AlB2-type B₂Nb [P6/mmm]
functional: DFT-PBEsol
density of states N(E) averaged over approximately EF ± 0.2 eV: 0.335 states/eV per atom
mean magnitude of the group velocity on the Fermi surface: 8.300 10⁵ m/s
isotropically averaged Drude plasma energy: 8.523 eV
basal-plane Drude plasma energy ħω_p: 8.414 eV
intraband plasma energy for polarisation parallel to the c axis: 8.738 eV
orientationally averaged ρλ figure of merit: 6.014 10⁻¹⁶ Ω m²

trigonal AuCu₂In [P3m1]
functional: DFT-PBEsol
density of states N(E) averaged over approximately EF ± 0.2 eV: 0.264 states/eV per atom
modulus of rigidity (Hill average): 24.86 GPa
Young's modulus (Voigt–Reuss–Hill average): 69.72 GPa
C11: 142.8 GPa
C12: 111.1 GPa
C13: 99.17 GPa